Br2OOs (Immm, orthorhombic) by r²SCAN+D3(BJ) => density 7.255 g/cm³, mean distance to the nearest neighbour 2.192 Å, lattice constant a 3.698 Å, lattice constant b 3.768 Å, lattice constant c 12.02 Å, mean distance from the Br site to its 2 nearest neighbours 2.535 Å
S4SnZr (I-4, tetragonal) by r2SCAN => density 3.140 g/cm³, mean distance to the nearest neighbour 2.408 Å, lattice constant a 5.851 Å, lattice constant c 10.45 Å, mean distance from the Zr site to its 4 nearest neighbours 2.424 Å
Ba2LaPt3Sn3 (R32, rhombohedral) by r2SCAN => density 8.924 g/cm³, mean distance to the nearest neighbour 2.939 Å, lattice constant a 8.068 Å, lattice constant c 13.42 Å, mean distance from Ba to its 12 nearest neighbours 3.500 Å, mean distance from La to its 12 nearest neighbours 3.492 Å
I6InNaSr2 (R3, rhombohedral) by r2SCAN => density 3.936 g/cm³, mean distance to the nearest neighbour 3.272 Å, lattice constant a 8.361 Å, lattice constant c 22.46 Å, mean distance from I to its 4 nearest neighbours 3.338 Å
BiF5Pb (C2/c, monoclinic) by PBEsol => density 5.790 g/cm³, mean distance to the nearest neighbour 2.267 Å, lattice constant a 10.13 Å, lattice constant b 7.377 Å, lattice constant c 8.676 Å, β of the conventional cell 115.2 °
CaGePd2Si (I4mm, tetragonal) by r2SCAN => density 6.528 g/cm³, mean distance to the nearest neighbour 2.588 Å, lattice constant a 4.232 Å, lattice constant c 10.04 Å, mean distance from the Pd site to its 4 nearest neighbours 2.480 Å
HfNTi (P4/nmm, tetragonal) by r2SCAN => density 9.746 g/cm³, mean distance to the nearest neighbour 2.129 Å, lattice constant a 3.210 Å, lattice constant c 7.948 Å, mean distance from the Ti site to its first shell of neighbours 2.086 Å
CoFe2Ni5 (P2/m, monoclinic) by r2SCAN => density 8.863 g/cm³, mean distance to the nearest neighbour 2.457 Å, lattice constant a 4.985 Å, lattice constant b 3.485 Å, lattice constant c 5.562 Å, β of the conventional cell 115.9 °
Al4Cu2IrPt (P3m1, trigonal) by r2SCAN => density 8.878 g/cm³, mean distance to the nearest neighbour 2.501 Å, lattice constant a 4.141 Å, lattice constant c 7.839 Å, mean distance from the Pt site to its 11 nearest neighbours 2.689 Å
AgCl6I (Fm-3m, cubic) by r2SCAN => density 2.744 g/cm³, mean distance to the nearest neighbour 2.529 Å, lattice constant a 10.27 Å, mean distance from the Cl site to its first shell of neighbours 2.516 Å
HgInSbS (Cm) by r2SCAN => density 6.286 g/cm³, mean distance to the nearest neighbour 2.617 Å, mean distance from Hg to its 4 nearest neighbours 2.738 Å
Cu3Ru (Cmmm, orthorhombic) by r2SCAN => density 9.960 g/cm³, mean distance to the nearest neighbour 2.468 Å, lattice constant a 5.238 Å, lattice constant b 7.525 Å, lattice constant c 2.468 Å, mean distance from the Cu site to its 12 nearest neighbours 2.583 Å
BiLi2PSr2 (P-6m2, hexagonal) by HSE06 => density 4.615 g/cm³, mean distance to the nearest neighbour 2.881 Å, lattice constant a 4.619 Å, lattice constant c 8.355 Å, mean distance from the Bi site to its 3 nearest neighbours 2.667 Å
Li2SiZn (F-43m, cubic) by r2SCAN => density 3.299 g/cm³, mean distance to the nearest neighbour 2.599 Å, lattice constant a 6.001 Å, mean distance from the Zn site to its 8 nearest neighbours 2.599 Å
MoTiZn4 (F-43m, cubic) by r2SCAN => density 7.991 g/cm³, mean distance to the nearest neighbour 2.598 Å, lattice constant a 6.958 Å, mean distance from the Ti site to its 16 nearest neighbours 2.917 Å
ordered Zn0.2Cd0.8Se (R3m, rhombohedral) by r2SCAN => density 5.476 g/cm³, mean distance to the nearest neighbour 2.593 Å, lattice constant a 4.264 Å, lattice constant c 52.57 Å, mean distance from the Zn site to its 4 nearest neighbours 2.530 Å
Ag5P2PtY2 (Fmm2, orthorhombic) by r2SCAN => density 8.341 g/cm³, mean distance to the nearest neighbour 2.631 Å, lattice constant a 7.734 Å, lattice constant b 8.155 Å, lattice constant c 12.30 Å, mean distance from Pt to its nearest neighbour 2.437 Å
AgFrHgS2 (I-4m2, tetragonal) by r2SCAN => density 7.148 g/cm³, mean distance to the nearest neighbour 2.881 Å, lattice constant a 4.351 Å, lattice constant c 14.62 Å, mean distance from the Ag site to its 4 nearest neighbours 2.669 Å
Ca3Au2 (P-3m1) by r2SCAN => density 6.128 g/cm³, mean distance to the nearest neighbour 3.073 Å, lattice constant a 5.010 Å, lattice constant c 6.409 Å, mean distance from the Au site to its 11 nearest neighbours 3.267 Å
PRu2Zn (P4/mmm, tetragonal) by r2SCAN => density 9.695 g/cm³, mean distance to the nearest neighbour 2.506 Å, lattice constant a 2.891 Å, lattice constant c 6.117 Å, mean distance from the Zn site to its 14 nearest neighbours 2.782 Å
ordered HgSe0.5Te0.5 (R3m, rhombohedral) by r2SCAN => density 7.770 g/cm³, mean distance to the nearest neighbour 2.734 Å, lattice constant a 4.514 Å, lattice constant c 44.16 Å, mean distance from the Hg site to its 4 nearest neighbours 2.765 Å
zirconium carbide (P6/mmm, hexagonal) by r2SCAN => density 6.262 g/cm³, mean distance to the nearest neighbour 2.350 Å, lattice constant a 5.240 Å, lattice constant c 3.453 Å, mean distance from the C site to its 5 nearest neighbours 2.360 Å; vs expt.: ZrC (cubic, Fm-3m): density = 6.73 g/cm³ (293 K)
Cl6CsInKSc (R3, rhombohedral) by r2SCAN => density 2.825 g/cm³, mean distance to the nearest neighbour 2.725 Å, lattice constant a 7.875 Å, lattice constant c 17.87 Å, mean distance from Cs to its 9 nearest neighbours 3.700 Å, mean distance from K to its 9 nearest neighbours 3.586 Å
Ge2Mo2NbZr (P4mm, tetragonal) by r2SCAN => density 8.512 g/cm³, mean distance to the nearest neighbour 2.691 Å, lattice constant a 3.747 Å, lattice constant c 7.244 Å, mean distance from the Mo site to its 8 nearest neighbours 2.680 Å
ordered InAsS0.5Te2.5 (R3m, rhombohedral) by r²SCAN+rVV10 => density 6.190 g/cm³, mean distance to the nearest neighbour 2.822 Å, lattice constant a 4.087 Å, lattice constant c 58.40 Å, mean distance from the In site to its first shell of neighbours 2.844 Å
BiInO6Sb2 (Pc, monoclinic) by r2SCAN => density 6.072 g/cm³, mean distance to the nearest neighbour 2.011 Å, lattice constant b 5.692 Å, lattice constant c 12.15 Å, β of the conventional cell 107.0 °, mean distance from Bi to its 5 nearest neighbours 2.284 Å
Au3Ta2 (P4/nmm, tetragonal) by r2SCAN => density 18.19 g/cm³, mean distance to the nearest neighbour 2.829 Å, lattice constant a 3.431 Å, lattice constant c 14.78 Å, mean distance from the Ta site to its 10 nearest neighbours 2.868 Å
niobium gallium carbide (R-3m, rhombohedral) by r2SCAN => density 7.606 g/cm³, mean distance to the nearest neighbour 2.347 Å, lattice constant a 3.149 Å, lattice constant c 20.41 Å, mean distance from the Nb site to its 3 nearest neighbours 2.178 Å; vs expt.: Nb2GaC (P63/mmc): density = 7.73 g/cm³
CuNb2Sb3 (P-4m2) by r2SCAN => density 8.576 g/cm³, mean distance to the nearest neighbour 2.791 Å, lattice constant a 3.765 Å, lattice constant c 8.397 Å, mean distance from the Nb site to its 9 nearest neighbours 2.883 Å
HgO2Sr (P6_3/mmc, hexagonal) by r2SCAN => density 6.575 g/cm³, lattice constant a 3.834 Å, lattice constant c 12.71 Å, mean distance from the Sr site to its 6 nearest neighbours 2.524 Å
F5InZr (Imm2, orthorhombic) by r2SCAN => density 3.329 g/cm³, mean distance to the nearest neighbour 2.088 Å, lattice constant a 7.791 Å, lattice constant b 9.174 Å, lattice constant c 4.201 Å, mean distance from the Zr site to its 6 nearest neighbours 2.023 Å
CaSe3Sn (Pnma, orthorhombic) by r2SCAN => density 5.060 g/cm³, mean distance to the nearest neighbour 2.744 Å, lattice constant a 7.405 Å, lattice constant b 10.06 Å, lattice constant c 6.969 Å, mean distance from the Se site to its first shell of neighbours 2.771 Å